Within HSE06, a palladium dopant on an aluminum site in α-Al2O3 (charge -2, spin 1/2, about C1 symmetry, nucleus: O with 3 Al at 1.77 to 1.88 Å and 1 Pd at 2.43 Å, 2.43 Å from the atom with the most spin) is found to have an isotropic hyperfine parameter a for ¹⁷O of -3.24 MHz, a ¹⁷O anisotropic hfi parameter (A∥ − a)/2 of -1.90 MHz, a ¹⁷O NQCC of 3.25 MHz, a η of 0.55, an integrated spin magnetization in the atom's Voronoi volume of 0.007 electrons and an integrated p spin density inside the atomic PAW sphere of 0.006 electrons.